formula; symmetry; functional; average of the 14 shortest interatomic distances from the Ag site [angstrom]
monoclinic Sn2Li2AgCsS4; Cm; GGA-PBEsol; 3.335